DFT results

r2SCAN+U run on Ba2FeScO5 (P21/m) finished: 1D u_rms(Ba) at 298 K = 0.086 Å, 1D u_rms(Fe) at 298 K = 0.067 Å, 1D u_rms(Sc) at 298 K = 0.071 Å, 1D u_rms(O) at 298 K = 0.100 Å
r2SCAN+U run on Ca3 Mn2 O12 Si3 (I4_1/a, no. 88) finished: 1D u_rms(Ca) at 298 K = 0.078 Å, 1D u_rms(Mn) at 298 K = 0.063 Å, 1D u_rms(Si) at 298 K = 0.064 Å, 1D u_rms(O) at 298 K = 0.079 Å
r²SCAN run on Au2 S4 Sr1 (I4_1/a, no. 88) finished: 1D u_rms(Sr) at 298 K = 0.112 Å, 1D u_rms(Au) at 298 K = 0.091 Å, 1D u_rms(S) at 298 K = 0.104 Å
r²SCAN run on O8 Sn1 Sr1 V2 (C2/c, no. 15) finished: 1D u_rms(Sr) at 298 K = 0.107 Å, 1D u_rms(Sn) at 298 K = 0.076 Å, 1D u_rms(V) at 298 K = 0.080 Å, 1D u_rms(O) at 298 K = 0.107 Å
r²SCAN run on Ga2 N4 Sr3 (C2/c, no. 15) finished: 1D u_rms(Sr) at 298 K = 0.088 Å, 1D u_rms(Ga) at 298 K = 0.069 Å, 1D u_rms(N) at 298 K = 0.081 Å
r2SCAN+U run on Fe3TiO6 (P1) finished: 1D u_rms(Fe) at 298 K = 0.070 Å, 1D u_rms(Ti) at 298 K = 0.065 Å, 1D u_rms(O) at 298 K = 0.073 Å
r²SCAN run on F2 S3 Sn1 Sr2 (Pnma, no. 62) finished: 1D u_rms(Sr) at 298 K = 0.095 Å, 1D u_rms(Sn) at 298 K = 0.096 Å, 1D u_rms(S) at 298 K = 0.107 Å, 1D u_rms(F) at 298 K = 0.104 Å
r²SCAN run on Al1 O6 Y3 (R-3, no. 148) finished: 1D u_rms(Y) at 298 K = 0.062 Å, 1D u_rms(Al) at 298 K = 0.065 Å, 1D u_rms(O) at 298 K = 0.073 Å